crystal	case	functional	remark	electron affinity χ [eV]
ordered MoS1.5Se0.5	nanosheet, +1.2% biaxial strain in its plane	BLYP	doubtful	4.4